First-principles data

Task: estimate the LDA result for BeHgS2 (Pmn21).
Answer: total energy with respect to the P-4m2 structure -14.93 meV atom⁻¹

Task: estimate the r2SCAN result for PtCuAl (Imm2).
Answer: a-axis length 2.795 Å, b-axis lattice constant 3.524 Å, unit cell dimension c 8.213 Å, D_calc 11.72 g/cm^3 and mean NN distance 2.610 Å

Q: What does r2SCAN+SOC give for ZnNaSeH (R-3m, No. 166)?
A: The cell volume per atom is 18.3 A^3/atom.

Q: What does HSEsol give for InAgSe2 (R-3m, No. 166) (+0.75% strain applied along the [1-100] axis) (remark: doubtful)?
A: The calculated bandgap energy is 0.29 eV.
When unstrained InAgSe2 (chalcopyrite, I-42d) is measured, the band gap is 1.24 eV (300 K).

Task: estimate the PET-OMat-S (machine-learned potential) result for BaMgZnSe3 (Cmcm).
Answer: incompressibility 37 GPa

Task: estimate the HSE06 result for NbHfC2 (P-6m2, No. 187).
Answer: formation enthalpy -0.64 eV per atom

Q: What does r2SCAN-L give for Pt3Cd (Cmmm) (on the lattice of Pt3In)?
A: The near-Fermi-level density of states (DOS, window half-width ≈ 0.2 eV) is 0.791 states/eV per atom and the mean Fermi speed is 4.265 10⁵ m/s.

Task: estimate the rVV10 result for Pb2Sn2S2TeSe (Pm, No. 6) (remark: without LO-TO splitting).
Answer: top zone-centre optical mode 241 cm-1

Task: estimate the PBEsol result for ZnAgRbS2 (C2/c, No. 15).
Answer: cell volume per atom 23.1 A^3/atom

Task: estimate the DD-RSH-CAM result for ordered Sc0.25Al0.75N (P3m1, No. 156) (+1% biaxial strain parallel to (0001), zero out-of-plane strain).
Answer: calculated bandgap energy 5.07 eV

Q: What does r2SCAN give for Cu2AgPS4 (Pmn21, No. 31) (remark: without LO-TO splitting)?
A: The top zone-centre optical mode is 501 cm-1.

Task: estimate the PBEsol result for DyLuO4 (Cm, No. 8).
Answer: magnetization M 0.83 Bohr magnetons per atom